Simulation summary

At the DFT-PBE level, Sn2ZnMg3O8 (space group Pm, monoclinic) shows a V/N of 11.6 A^3/atom.